Simulation summary

rev-vdW-DF2//r²SCAN+rVV10 predicts that H2O adsorbed on a full inhibitor layer of butylphosphonic acid (bound by BuPO3H2 → PC4H10O3* + ½ H2; 5.4 per nm²) on clean (110) surface of tungsten (1.48 nm² cell) (remark: r2SCAN+rVV10 missed its lab check on layers' densities and losses) has an energy change on adsorption of the intact molecule (negative if bound) of -0.15 eV.